## otherwise H-covered Si(001)-2×1, with one Sb atom just under the site, reaction Cl* + H* → HCl(g) (recombinative desorption) at neighbouring atoms of two dimers in one row (Si-Cl and Si-H), 2.36 nm² cell
r2SCAN+rVV10 results
d(Cl–H) at the TS (bond formed): 1.51 Å
R(Si-H) in the transition-state geometry, bond broken: 1.86 Å
R(Si-Cl) in the transition-state geometry, bond broken: 3.41 Å
lower bound on the imaginary frequency of the transition state: 131 1/cm

## Si(001)-(2×1):Cl surface with SB steps of the rebonded type, bare only at the reaction site, reaction Cl* + H* → HCl(g) (recombinative desorption) at two neighbouring rebonded atoms at a step's foot (Ge-Cl and Ge-H), 4.73 nm² slab cell
r2SCAN+rVV10 results
remark: the saddle may be that of another motion
d(Cl–H) at the TS (bond formed): 1.29 Å
R(Ge-H) in the transition-state geometry, bond broken: 3.72 Å
R(Ge-Cl) in the transition-state geometry, bond broken: 2.72 Å
lower bound on the imaginary frequency of the transition state: 226 1/cm